First-principles data

Calculations on MoO2Cl2 adsorbed on a full inhibitor layer of (diethylamino)trimethylsilane (bound by SiMe3(NEt2) + H* → SiC3H9* + C4H11N; 2.8 per nm²), less one molecule per cell, on amorphous SiO2 with 4.1 OH per nm² (1.45 nm² cell, gas at 10 Pa) with transition-state theory on ωB97M-V//r2SCAN+rVV10 (remark: not checked against measurements; one patch of a glass that a learned potential made; the slab has a lower form; with estimated vibrations) yield a log10 of the equilibrium fractional coverage by the intact molecule, ignoring reactions (400 °C) of -8.7.